Q: What does r2SCAN give for N_Si-N_i in silicon-I (charge 0, C2 symmetry, local vibrational mode: the 4th highest of 4, shared by the defect's N and N)?
A: The ω_harm is 723 cm⁻¹, the vibrational frequency in the harmonic approximation with both defect N atoms labeled as ¹⁵N rather than ¹⁴N is 704 cm⁻¹ and the wavenumber ν̃ in the harmonic approximation (Si-30 replacing one Si-28 atom 1.77 Å away from the defect's N) is 720 cm⁻¹.

Task: estimate the ωB97M-V//ωB97X-D3(BJ) result for dissociative electron capture by gaseous Ir(CO)(NH3) to form the Ir(CO)⁻ anion and neutral NH3 (remark: not checked against measurements; unsure, as CCSD(T) disagrees; includes a large, rough spin-orbit shift).
Answer: thermodynamic threshold energy at 0 K 0.87 eV

Q: What does r2SCAN+rVV10 give for a full inhibitor layer of CF3COOH (bound by CF3COOH → C2O2F3* + ½ H2) on bare Cu(111) (1.48 nm² cell, 6.1 molecules per nm²)?
A: The work function Φ is 6.32 eV.

Q: What does transition-state theory on r2SCAN+rVV10 give for the reaction [C2H5O]* + Hf(NMe2)4 → NMe2* + [C2H5O]Hf(NMe2)3 (Hf(NMe2)4 = tetrakis(dimethylamido)hafnium) at a full inhibitor layer of ethanol (bound by EtOH → C2H5O* + ½ H2; 5.9 per nm²), less one molecule per cell, on bare Mo(110) slab (1.54 nm² supercell, gas pressure 10 Pa) (remark: not checked against measurements; from a constrained structure, not a true saddle; the reference layer relaxed to a lower form; the top may be a constrained point on the way into the layer; with estimated vibrations)?
A: The log10 A (s⁻¹), reaction from the adsorbed state, 250 °C is 9.1 and the log10[k(250 °C)/s⁻¹] for the adsorbed precursor state reacting is -12.7.

Task: estimate the rev-vdW-DF2 result for the reaction Ti(cyclo[CCHCHCHCHCH])* → Ti* + cyclo[CCHCHCHCHCH]* on Si-terminated C49-TiSi2(021) (axes a < c < b) (remark: this method missed its lab check).
Answer: activation barrier relative to the adsorbed reactant 2.04 eV

Task: estimate the r2SCAN + Boltzmann transport with a constant mean free path result for Zr3Pd4 in R-3 (r2SCAN lattice parameters and atomic positions) (remark: this method missed its lab check; a component's sign depends on the scattering that is assumed).
Answer: low-field Hall coefficient R_0 for H ∥ a at T = 295 K 4.72 ×10⁻¹⁰ m³/C, normal Hall coefficient at 295 K in a weak magnetic field parallel to c (negative for n-type conduction) 3.10 ×10⁻¹⁰ m³/C and direction-averaged ordinary low-field Hall coefficient R_H at 295 K (negative for electrons) 4.18 ×10⁻¹⁰ m³/C

Task: estimate the r2SCAN result for a Zn atom (bonded to 3 O at 1.90 to 1.92 Å) in a-InGaZnO4 (quenched sample no. 8, free of defects) (remark: such values missed their lab check; a learned potential made the glass).
Answer: ⁶⁷Zn quadrupolar coupling constant C_Q 54.5 MHz and electric-field-gradient (EFG) asymmetry η 0.05

Q: What does HISS give for O vacancy with 2 added H atoms near the amorphous Al2O3/amorphous InGaZnO4 interface (d_int = 0.6 Å (in a-Al2O3, from interface #1)) (remark: one site in one model; a lower structure may be missing; not checked against measurements)?
A: The energy required to remove 2 H as free atoms, with the charge staying at +2 is 4.41 eV and the energy required to remove 2 H as free atoms, with E_F at the CBM of amorphous InGaZnO4 is 4.41 eV.

Q: What does rev-vdW-DF2 give for the reaction of adsorbed N(CH3)2 with adsorbed H2O to form adsorbed HN(CH3)2 and OH on W(110)?
A: The r(O···H) of the scissile bond in the transition structure is 0.99 Å, the length of the forming N-H bond in the transition state is 2.42 Å, the ν_imag of the transition state (magnitude, slab frozen) is 113 cm⁻¹, the net Bader charge on the adsorbate in the activated complex is -0.49 e and the ΔZPE‡ (forward) is 0.00 eV.

Q: What does r2SCAN give for an O atom (bonded to 3 Hf at 2.03 to 2.57 Å and 1 Ti at 2.16 Å; 2.4 Å into the monoclinic HfO2(001) from the electrode's outer plane) in a stack of TiN(111)/m-HfO2(001)/TiN(111) stack (remark: one small model of the interface)?
A: The ground-state Bader charge of O is -1.38 e and the number of screening electrons drawn onto the core-hole atom in states within roughly 1 eV of the Fermi energy is -0.01.

Task: estimate the ωB97M-V/C-PCM//B3LYP-D4 result for the process Si(OH)(NH2)(SiH3)2 + H2O2 → Si(OH)(NH2)(SiH3)(OSiH3) + H2O in the aqueous phase (1 M in pure H2O, no dissociation, no explicit solvent waters) (remark: checked against only a few measurements).
Answer: ΔG_rxn at 25 °C -541.9 kJ/mol

Task: estimate the B2GP-PLYP-D3(BJ)//ωB97X-D3(BJ) result for the gas-phase dissociative ionization e⁻ + PH2(iPr) → PH(iPr) + H⁺ + 2 e⁻ (remark: not checked against measurements).
Answer: thermodynamic threshold energy at 0 K 16.91 eV

Task: estimate the r2SCAN on r2SCAN+rVV10 geometries result for a C atom (bonded to H, N and 2 C; one of 2 alike) of gaseous (di-sec-butylamino)silane (SiH3(NsBu2)) (isolated gas-phase molecule).
Answer: ground-state Bader charge of C 0.42 e and Bader charge of C with the core hole (hole charge included) -0.70 e

Q: What does HSE06 band edges on the r2SCAN+rVV10 line-up give for a wurtzite AlN(0001) film sandwiched between two Ni(110) electrodes under short-circuit boundary conditions (ferroelectric: 8 cation layers, single domain, electrodes: FCC Ni strained to the ferroelectric, interfaces: abrupt) (remark: this method missed its lab check)?
A: The electron SBH at the interface on the tail side of the polarization vector is 3.49 eV, the electron injection barrier at the electrode to which the polarization points is 2.81 eV, the Schottky barrier for holes Φ_Bp (P away from the contact) is 2.17 eV and the p-type SBH (polarization into the interface) is 2.84 eV.

Task: estimate the scalar-relativistic Hartree-Fock result for the tin–lanthanum neutral-atom pair in isolation (pair energy minus the sum of the isolated-atom energies, lowest state found) (remark: not checked against measurements).
Answer: interatomic potential energy U(r) at r = 0.35 Å 10095.6 eV, interatomic potential energy U(r) at r = 0.4 Å 7053.2 eV, interatomic potential energy U(r) at r = 0.45 Å 5054.0 eV, interatomic potential energy U(r) at r = 0.5 Å 3714.9 eV, interatomic potential energy U(r) at r = 0.6 Å 2054.1 eV and interatomic potential energy U(r) at r = 0.7 Å 1229.2 eV

Task: estimate the rev-vdW-DF2 result for C substitutional at the S site of freestanding single-layer 1T-PtS2.
Answer: equilibrium charge state at midgap 0.00 e

Task: estimate the r2SCAN result for an O atom (bonded to 3 In and 2 Zn; to 2 In and 2 Zn without the defect; 3.72 Å from the defect) at an O vacancy holding one H (charge -1; as H on metal; the missing O was bonded to 3 In and 1 Zn; nearest metals In at 1.7 Å, Zn at 2.0 Å, Zn at 2.2 Å, Zn at 2.7 Å and Zn at 3.0 Å) in a-InZnO (In:Zn = 1:3) (remark: such values missed their lab check; a learned potential made the glass; it may ionize in a larger cell; metals trap two of the electrons, and in HSE06 such forms are almost never as stable as charge +1).
Answer: ¹⁷O quadrupolar coupling constant C_Q -1.39 MHz and electric-field-gradient (EFG) asymmetry η 0.54

Task: estimate the RPBE result for N at the Rh/TaN coincidence phase boundary, (111) plane of Rh against the Ta-terminated (0001) plane of WC-type TaN (areal solute density 1/1.00 nm⁻², commensurate 16:13 surface cells, θ = 13.9°, ε(TaN) = 1.5%, 1.5%) (remark: not checked against measurements; an idealized interface, with no sites tried inside the TaN).
Answer: E_seg,min (from a bulk Rh interstitial site, negative if bound) -2.09 eV

Q: What does CCSD(T)//ωB97X-D3(BJ) give for the gas-phase dissociative ionization e⁻ + SiH3(CH2Ph) → SiH3 + CH2Ph⁺ + 2 e⁻ (remark: not checked against measurements)?
A: The thermodynamic threshold energy at 0 K is 10.42 eV.

Task: estimate the scalar-relativistic r2SCAN result for an isolated pair of neutral Ta and Tl atoms (lowest electronic state found).
Answer: gap from the lowest to the next electron configuration found with the atoms 1.8 Å apart 0.04 eV, gap from the lowest to the next electron configuration found with the atoms 2 Å apart 0.11 eV, gap from the lowest to the next electron configuration found with the atoms 2.2 Å apart 0.23 eV, gap from the lowest to the next electron configuration found with the atoms 2.4 Å apart 0.02 eV and gap from the lowest to the next electron configuration found with the atoms 2.6 Å apart 0.14 eV

Q: What does HSE06 on r2SCAN+rVV10 geometries give for layered hexagonal phase of Al0.75Sc0.25N with a lanthanum cation fraction of 12.5%, constrained to stay flat (zero pressure, one Al30Sc12La6N48 SQS) (remark: this method missed its lab check)?
A: The calculated band gap E_g (counting any defect levels) is 2.66 eV.

Q: What does ωB97M-V//ωB97X-D3(BJ) give for gaseous AlOF (name: fluorooxoaluminium) (remark: not checked against measurements)?
A: The vertical ionisation energy (VIE) is 10.45 eV, the IE_ad is 10.20 eV, the electron affinity at the fixed neutral geometry is 1.08 eV, the adiabatic electron affinity EA_ad is 1.53 eV and the anion vertical detachment energy is 2.24 eV.

Q: What does r2SCAN+rVV10//rev-vdW-DF2 give for CH3N(CH3)CHCH(CH3)O_ads → CH3N(CH2)CHCH(CH3)O_ads + H_ads on silicon-terminated NiSi2(111) (remark: the same calculation in rev-vdW-DF2 missed its lab check; no saddle was found on the path)?
A: The energy of the highest point on the proposed path relative to the adsorbed reactant is 0.79 eV.

Q: What does RPBE give for an isolated molybdenum adatom on TiN(111) with NH groups filling all nitrogen sites of the next growth layer (no reaction with the surface) (remark: the same calculation in r2SCAN+rVV10 missed its lab check; rests on an intact structure that is metastable against reacting with the surface; an idealized termination)?
A: The single-atom adsorption strength relative to the gas-phase atom (higher = more strongly bound) is 2.47 eV.